crystal; symmetry; case; experiment; theory; remark; result
HfTe2; I4/mmm; -; -; HSE06; doubtful: it includes the strain energy of another functional's geometry; enthalpy of formation -0.27 eV atom⁻¹
ordered Cs2PtSTe0.5Se0.5; Cm; pressurized to 8 GPa; -; PBEsol; -; lowest zone-center optical phonon frequency (negative if imaginary) 36.00 cm⁻¹
LaInSe2; R3m; -; -; PET-OMat-S (machine-learned potential); -; enthalpy of formation -1.35 eV atom⁻¹
CoCuAl; I4mm; uniaxial strain ∥ [110]: -2.4%; -; HSE06; -; "density of states N(E) averaged over approximately EF ± 0.2 eV 0.291 states/eV per atom; mean magnitude of the group velocity on the Fermi surface 6.856 10⁵ m/s"
Al5N2P2As; R3m; -; -; HSE03; -; density of states N(E) averaged over approximately EF ± 0.2 eV 0.025 states/eV per atom
Ti3Sn; Pm-3m; -; -; HISS; -; "density of states N(E) averaged over approximately EF ± 0.2 eV 0.811 states/eV per atom; mean magnitude of the group velocity on the Fermi surface 2.886 10⁵ m/s"
Cs2CuAuI6; I4/mmm; -; -; SOGGA11; -; enthalpy of formation -0.70 eV atom⁻¹
ordered SrBa0.5Ca0.5MgPAs; Cm; -; -; LDA; -; enthalpy of formation -1.14 eV atom⁻¹
RbIrS2; R-3m; -; -; PBEsol; -; "elastic tensor component C13 44.25 GPa; elastic tensor component C33 91.92 GPa; elastic tensor component C44 38.87 GPa; νH 0.261; longitudinal wave velocity of the polycrystalline aggregate 4.434 km s⁻¹; speed of sound (shear waves, polycrystal) 2.522 km s⁻¹"
Be2CdS2Se; Cmc21; -; -; AM05; -; enthalpy of formation -0.78 eV atom⁻¹
RbMgBiCl6; P312; -; -; HSE06; -; calculated Eg (direct) 5.092 eV
W5Fe; P4/mmm; -; -; HSE12s; -; "density of states N(E) averaged over approximately EF ± 0.2 eV 0.348 states/eV per atom; spin polarisation of the electronic states near the Fermi level 6.88 %; maximum local spin moment 3.510 μ_B"
Ti2Ta2Cr; P-1; -; -; r2SCAN; -; "density of states N(E) averaged over approximately EF ± 0.4 eV 1.199 states/eV per atom; highest Γ-point phonon frequency of the simulation cell 268.8 cm⁻¹"
Zr3RuPd2Al3; P-62m; -; -; optB88-vdW; -; average volume per atom 17.7 Å3/atom
TiN; F-43m; -; TiN (Fm-3m): formation enthalpy = -337.6 kJ/mol, or -1.749 eV/atom (298.15 K); HSE06; doubtful: it includes the strain energy of another functional's geometry; enthalpy of formation -1.57 eV atom⁻¹
Al3TaO7; C2221; -; -; r2SCAN; -; enthalpy of formation -2.82 eV atom⁻¹